First-principles data

Mo(100) slab, initially bare, with N surface coverage of 2.5 atoms per square nanometre, 0.79 nm² cell by rev-vdW-DF2//r2SCAN+rVV10 (remark: r2SCAN+rVV10 missed its lab check on level shifts; r2SCAN+rVV10's magnetism here may be an artefact) => electron work function 4.11 eV, work function shift with respect to the unmodified surface -0.25 eV